Simulation summary

When the lanthanum ruthenium iridium boride LaRu<sub>2</sub>IrB<sub>2</sub> (#65) is calculated with r²SCAN, the imaginary dielectric function ε<sub>2</sub> (interband only) at 0.5 eV is 23, the imaginary dielectric function ε<sub>2</sub> (interband only) at 0.75 eV is 28, the imaginary dielectric function ε<sub>2</sub> (interband only) at 1 eV is 33, the imaginary dielectric function ε<sub>2</sub> (interband only) at 1.25 eV is 30, the imaginary dielectric function ε<sub>2</sub> (interband only) at 1.5 eV is 23 and the imaginary dielectric function ε<sub>2</sub> (interband only) at 2 eV is 17.
When PbSe (lead selenide) (#221) is calculated with r2SCAN+rVV10, the imaginary dielectric function ε<sub>2</sub> (interband only) at 0.5 eV is 5.0, the imaginary dielectric function ε<sub>2</sub> (interband only) at 0.75 eV is 1.4, the imaginary dielectric function ε<sub>2</sub> (interband only) at 1 eV is 3.5, the imaginary dielectric function ε<sub>2</sub> (interband only) at 1.25 eV is 4.9, the imaginary dielectric function ε<sub>2</sub> (interband only) at 1.5 eV is 6.1 and the imaginary dielectric function ε<sub>2</sub> (interband only) at 2 eV is 10.
We ran r²SCAN on the silver palladium selenide AgPd<sub>2</sub>Se<sub>3</sub> (#164) and found that its imaginary dielectric function ε<sub>2</sub> (interband only) at 0.5 eV is 35, its imaginary dielectric function ε<sub>2</sub> (interband only) at 0.75 eV is 29, its imaginary dielectric function ε<sub>2</sub> (interband only) at 1 eV is 18, its imaginary dielectric function ε<sub>2</sub> (interband only) at 1.25 eV is 17, its imaginary dielectric function ε<sub>2</sub> (interband only) at 1.5 eV is 22 and its imaginary dielectric function ε<sub>2</sub> (interband only) at 2 eV is 26.
When intermetallic BaIn<sub>5</sub> (#65) is calculated with r²SCAN, the imaginary dielectric function ε<sub>2</sub> (interband only) at 3 eV is 11 and the imaginary dielectric function ε<sub>2</sub> (interband only) at 5 eV is 2.9.
We ran r²SCAN on Y<sub>2</sub>CBi (#194) and found that its imaginary dielectric function ε<sub>2</sub> (interband only) at 3 eV is 7.1 and its imaginary dielectric function ε<sub>2</sub> (interband only) at 5 eV is 7.4.
We ran r²SCAN on La2Ni4Ga5 (Fmmm) and found that its imaginary dielectric function ε<sub>2</sub> (interband only) at 0.5 eV is 78, its imaginary dielectric function ε<sub>2</sub> (interband only) at 0.75 eV is 43, its imaginary dielectric function ε<sub>2</sub> (interband only) at 1 eV is 26, its imaginary dielectric function ε<sub>2</sub> (interband only) at 1.25 eV is 21, its imaginary dielectric function ε<sub>2</sub> (interband only) at 1.5 eV is 19 and its imaginary dielectric function ε<sub>2</sub> (interband only) at 2 eV is 17.
When the magnesium ruthenium boride MgRuB (#63) is calculated with r²SCAN, the imaginary dielectric function ε<sub>2</sub> (interband only) at 3 eV is 9.7 and the imaginary dielectric function ε<sub>2</sub> (interband only) at 5 eV is 9.8.
When the magnesium rhodium palladium carbide MgRh<sub>2</sub>PdC (#123) is calculated with r²SCAN, the imaginary dielectric function ε<sub>2</sub> (interband only) at 3 eV is 12 and the imaginary dielectric function ε<sub>2</sub> (interband only) at 5 eV is 5.4.